When orthorhombic ordered MnSe0.5Te0.5 [C222] is calculated with DFT (r2SCAN) (remark: doubtful: it includes the strain energy of another functional's geometry), the E_form is -0.73 eV/atom.
We ran vdW-DF-C09 on tetragonal Bi2Pd2Ba [P4/mmm] and found that its E_form is -0.49 eV/atom.
We ran PET-OMat-S (machine-learned potential) on InBAsSb [Pmm2] and found that its E_form is 0.20 eV/atom.
When tetragonal ZnCd2Pt [P4/mmm] is calculated with DFT (LDA), the E_form is -0.13 eV/atom.
We ran revPBE on rhombohedral CrNaSSe [R3m] (remark: doubtful: it includes the strain energy of another functional's geometry) and found that its E_form is -0.85 eV/atom.
We ran DFT (PBE) on YZnSn [Imma] and found that its E_form is -0.43 eV/atom.
When rhombohedral ScKSTe [R3m] is calculated with DFT (LDA), the E_form is -1.58 eV/atom.
When orthorhombic ordered Hf0.75Zr0.25N [Cmmm] is calculated with DFT (r2SCAN) (remark: doubtful: it includes the strain energy of another functional's geometry), the E_form is -1.99 eV/atom.
We ran DFT (LDA) on Sc2ZnO4 spinel (remark: doubtful: it includes the strain energy of another functional's geometry) and found that its E_form is -3.25 eV/atom.
When rhombohedral InBSb2 [R3m] is calculated with DFT (PBE), the E_form is 0.43 eV/atom.
We ran DFT (r2SCAN) on a sheet of SnSiS2Se2 and found that its E_form is -0.40 eV/atom.
When monoclinic LuY3La2O9 [Cm] is calculated with DFT (PBE), the E_form is -3.48 eV/atom.
We ran DFT (LDA) on a two-dimensional structure of InI and found that its E_form is -0.62 eV/atom.
When Al7P2As5 [R3m] is calculated with PET-MAD-S 1.6 (machine-learned potential), the E_form is -0.64 eV/atom.
We ran DFT (PBE) on tetragonal InTlCu2Se4 [I-4] and found that its E_form is -0.34 eV/atom.
We ran DFT (PBEsol) on orthorhombic SnSi5Ge6 [Pmm2] and found that its E_form is 0.04 eV/atom.
We ran DFT (LDA) on rhombohedral ordered In1.5Al0.5O3 [R3] (remark: doubtful: it includes the strain energy of another functional's geometry) and found that its E_form is -2.27 eV/atom.
We ran DFT (PBE) on Tm2NiAl6Si4 [R-3m] and found that its E_form is -0.40 eV/atom.
We ran DFT (PBEsol) on cubic Ba2PSbS6 [Fm-3m] (remark: doubtful: it includes the strain energy of another functional's geometry) and found that its E_form is -0.92 eV/atom.
We ran SevenNet-0 (machine-learned potential) on tetragonal CuLiAgS2 [I-4m2] and found that its E_form is -0.30 eV/atom.
When hexagonal HfN [P63/mmc] is calculated with RPBE, the E_form is -1.40 eV/atom. In the lab, HfN (cubic, Fm-3m) shows a formation enthalpy of -88.24 kcal/mol.
When cubic ZrCoF6 is calculated with DFT (r2SCAN), the E_form is -3.28 eV/atom.
When trigonal Cd6SeTe5 [P3m1] is calculated with MACE-MPA-0 (machine-learned potential), the E_form is -0.51 eV/atom.
We ran BLYP on tetragonal BeLiP [P4/nmm] and found that its E_form is -0.64 eV/atom.
We ran LAK on CdIn2Se4 [I-42m] (remark: doubtful: it includes the strain energy of another functional's geometry) and found that its E_form is -0.79 eV/atom.
When rhombohedral Sn5Ge6Si3 [R3m] is calculated with DFT (PBEsol), the E_form is 0.08 eV/atom.
When hexagonal SnTlZn2Ti12 [P-6m2] is calculated with DFT (PBE) (remark: doubtful: it includes the strain energy of another functional's geometry), the E_form is -0.08 eV/atom.
When orthorhombic ZrNbGe2O8 [Pmm2] is calculated with PBE+D3(BJ), the E_form is -2.18 eV/atom.
When rhombohedral NbSc2BaO6 [R32] is calculated with SevenNet-l3i5 (machine-learned potential), the E_form is -2.85 eV/atom.
When rhombohedral InCu [R-3m] is calculated with DFT (r2SCAN), the E_form is 0.17 eV/atom.
We ran MACE-MPA-0 (machine-learned potential) on hexagonal Al3Cu3Ni2 [P-6m2] and found that its E_form is -0.29 eV/atom.
When trigonal GaIn5P5Sb [P3m1] is calculated with DFT (PBE), the E_form is -0.22 eV/atom.